Compound, Case, Theory, Remark, Result
gaseous N2O, name: nitrous oxide, ωB97M-V//ωB97X-D3(BJ), the ion is at best metastable, N 2p weight in the excess-electron MO of the relaxed anion 65 %; O 2p weight in the excess-electron MO of the relaxed anion 18 %; N 2s weight in the excess-electron MO of the relaxed anion 9 %; proportion of the additional electron's orbital in the relaxed negative ion not described by the free atoms' occupied shells 9 %; excess-electron orbital RMS radius (optimised anion) 1.5 Å
gaseous CF3CN, name: trifluoroacetonitrile, ωB97M-V//ωB97X-D3(BJ), -, N 2p weight in the excess-electron MO of the relaxed anion 48 %; C 2p weight in the excess-electron MO of the relaxed anion 26 %; C 2s weight in the excess-electron MO of the relaxed anion 13 %; proportion of the additional electron's orbital in the relaxed negative ion not described by the free atoms' occupied shells 10 %; excess-electron orbital RMS radius (optimised anion) 1.6 Å
gaseous NEt, name: ethylnitrene, ωB97M-V//ωB97X-D3(BJ), -, N 2p weight in the excess-electron MO of the relaxed anion 78 %; H 1s weight in the excess-electron MO of the relaxed anion 7 %; C 2p weight in the excess-electron MO of the relaxed anion 4 %; proportion of the additional electron's orbital in the relaxed negative ion not described by the free atoms' occupied shells 6 %; excess-electron orbital RMS radius (optimised anion) 1.8 Å
gaseous CuCp(N2), name: (cyclopentadienyl)(dinitrogen)copper, ωB97M-V//ωB97X-D3(BJ), the ion is at best metastable, N 2p weight in the excess-electron MO of the relaxed anion 84 %; Cu 4s weight in the excess-electron MO of the relaxed anion 7 %; proportion of the additional electron's orbital in the relaxed negative ion not described by the free atoms' occupied shells 6 %; excess-electron orbital RMS radius (optimised anion) 1.7 Å